DFT results

compound; symmetry; method; result
tetragonal LaCo2B2N; I4/mmm; r²SCAN; "absorption of a small sphere in water (400 to 700 nm) 16 μm²/μm³; absorption of a small sphere in water (700 to 1350 nm) 4.5 μm²/μm³"
tetragonal Rh6In2C; P4/mmm; r²SCAN; volume 14.3 Å³ per atom
YSbTe; P4/nmm; r2SCAN+rVV10; volume 27.9 Å³ per atom
CuAu6Zn5; Cmmm; r²SCAN; "interband ε2 (0.5 eV) 33; interband ε2 (0.75 eV) 27; interband ε2 (1 eV) 10; interband ε2 (1.25 eV) 5.1; interband ε2 (1.5 eV) 3.5; interband ε2 (2 eV) 4.2"
hexagonal MnNi5; P-62m; r²SCAN; volume 11.0 Å³ per atom
monoclinic K2PbUSe4; P2/m; r2SCAN+rVV10; electron effective mass 5.60 electron masses
rhombohedral Zr2WAl3; R-3m; r²SCAN; mean interband ε2 from 800 to 2500 nm 36
Na2BaSi2O6; P21; r²SCAN; "electron mass (at 21° from the normal to the bc plane) 0.46 m_e; electron mass (along b) 0.47 m_e; electron mass (at 5° from [10−1]) 0.48 m_e"
tetragonal MgCdTe2; P-4m2; r2SCAN+rVV10; bulk modulus 40 GPa
triclinic Ca2CoIrO6; P-1; HSE; "sizes of the largest moments within atomic spheres (Co) 2.60 μB; sizes of the largest moments within atomic spheres (Ir) 1.21 μB; sizes of the largest moments within atomic spheres (O) 0.19 μB"
orthorhombic RbCu2Br2Cl; Cmcm; HSE; "computed least direct gap 3.48 eV; computed band gap with spin-orbit coupling 3.47 eV"
orthorhombic CsAg2I3; Pnma; r2SCAN+rVV10; "mean Bader charge (Cs) 0.83 e; mean Bader charge (Ag) 0.30 e; mean Bader charge (I) -0.48 e"
rhombohedral CsAuAl2Br8; R-3; r2SCAN+rVV10; formation energy -1.20 eV per atom
In6Te7; P21/m; r2SCAN+rVV10; "nearest neighbours (In–In) 2.82 Å; nearest neighbours (In–Te) 2.86 Å"
tetragonal MgVPt6; P4/mmm; r²SCAN; "mean Bader basin volume (Mg) 5.0 Å³; mean Bader basin volume (V) 8.9 Å³; mean Bader basin volume (Pt) 17.6 Å³"
hexagonal Hf5Sn3N; P6_3/mcm; r²SCAN; "mean Bader charge (Hf) 1.32 e; mean Bader charge (Sn) -1.56 e; mean Bader charge (N) -1.89 e"